crystal; symmetry; theory; lowest ω_opt(Γ) (< 0 if imaginary) [1/cm]
TaMnAl2; P4/mmm; PET-OMat-S (machine-learned potential); 123.3
TlHgSbBr6; P312; r2SCAN; 12.90